First-principles data

amorphous Ta2O5 between TiN(001) electrodes with 5.2 more O per nm², Ta atom (bonded to 6 O at 1.87 to 2.18 Å; bonded to the added O; 3.2 Å into the amorphous Ta2O5 from the electrode's outer plane) at interstitial O (1.8 Å into the amorphous Ta2O5 from the electrode's outer plane) in a stack
functional: PBEsol ΔSCF on r2SCAN geometries
remark: atoms' shifts narrowly missed their lab check; one small model of the interface; includes a wider rearrangement of the stack; a final state screened by an electron from the metal, up to 1 eV under the poorly screened one; the oxide's binding energies are probably too high
Fermi-referenced Ta 4f binding energy of the solid minus the vacuum-referenced value for TaF₅ gas: -10.06 eV